Simulation summary

HSE gives Ba1 Ge2 O5 (Cmce, no. 64) a theoretical minimum vertical gap between the valence and conduction bands of 3.91 eV.